Compound	System	Functional	Remark	BE(O 1s) relative to E_vac of the surface prior to adsorption (single-line experimental calibration) [eV]	Oxygen 1s core-electron binding energy shift (ΔCEBE) from the same level in the substrate [eV]
(0001) face of wurtzite-structure ZnO after hydroxylation, carrying 5.6 OH bridges per nm²	surface O atom (bonded to H and Zn, and to Si of the adsorbate; donating an H bond to O; 0.6 Å above the adsorbate-free surface's top heavy atom) beside intact adsorbed SiHCl3, 0.92 nm⁻² coverage	HSE06 ΔSCF on r²SCAN+rVV10 geometries	its lab check passed, but had no case like this; the slab has an unscreened polarization field; the slab's own field lowers the top's lines by roughly 0.2 eV against the substrate's; at best metastable, as a reacted form is lower; a bond of the surface opens	535.12	2.00
chlorinated alpha-Al2O3 (0001) with 5.1 terminal Cl per nm² plus 5.1 bridging OH per nm²	surface O atom (bonded to 3 Al, and to Hf of the adsorbate; 2.4 Å below the adsorbate-free surface's top heavy atom) beside the adsorbed product of the step O-H* + Hf(NEtMe)4 → O-Hf(NEtMe)3* + HNEtMe, 0.73 nm⁻² coverage	HSE06 ΔSCF on r²SCAN+rVV10 geometries	its lab check passed, but had no case like this; the product may have lower forms	537.78	-0.30
(-111)-oriented monoclinic HfO2 after surface hydroxylation (2.3 × 10¹⁴ terminal and 2.3 × 10¹⁴ bridging OH groups/cm²)	surface O atom (bonded to 2 H and Hf; donating an H bond to O; 0.1 Å above the adsorbate-free surface's top heavy atom) beside intact adsorbed SnCl4, 0.76 nm⁻² coverage	HSE06 ΔSCF on r²SCAN+rVV10 geometries	its lab check passed, but had no case like this; a bond of the surface opens	538.85	3.65
α-cristobalite SiO2(101) surface with 4.9 Si-CH3 groups per nm²	O atom (in O4Ru; bonded to Ru, and to Si of the surface) of reacted RuO4 (turned into CH3O4Ru (with CH3 from the slab, on Si)), 0.61 nm⁻² coverage	PBEsol ΔSCF on r²SCAN+rVV10 geometries	its lab check passed, but had no case like this; other products may be lower	536.59	-0.21